DFT results

Compound, Space group, Case, Method, Remark, ¹³C Fermi contact term a [MHz], Axial component b of the carbon-13 hyperfine tensor (A∥ = a + 2b) [MHz], Spin density integrated over the atom's Voronoi cell [electrons]
4H-SiC, -, "V_{Si}–O_{i}, 4H polytype, charge +1, spin 1/2, on the hexagonal site of Si, about Cs symmetry, nucleus: C with 4 Si at 1.88 to 1.89 Å, 2.89 Å from the atom with the most spin", DD-PBE0 on HSE06 geometries, "a lower, rearranged state exists", 14.6, 4.50, 0.041
C, No. 227, "O_{C}–V_{C}, charge -2, spin 1, about Cs symmetry, nucleus: C with 3 C at 1.49 to 1.50 Å, with the most spin", DD-PBE0 on HSE06 geometries, -, 132, 29.1, 0.536